DFT results

hydroxylated monoclinic HfO2(-111), with 2.3 terminal OH, 2.3 bridging OH and 2.3 H2O per nm², F atom (bonded to Mo; accepting an H bond from O) of intact adsorbed MoF6, coverage 0.76 per nm²
functional: HSE06 ΔSCF on r2SCAN+rVV10 geometries
remark: not checked against measurements; a bond of the surface opens; less sure, as electrons probably drifted into a level that the hole pulls down
F 1s BE shift (reference: F attached to Mo in MoF6 vapor): -2.96 eV